First-principles data

- HoTi31C31H (space group Cm): r2SCAN formation enthalpy -0.95 eV/atom